{"compound": "LaAuZn2Ge", "space_group": "I4mm", "method": "r²SCAN", "unit-cell edge length a [Å]": 4.260, "lattice parameter c [Å]": 11.11}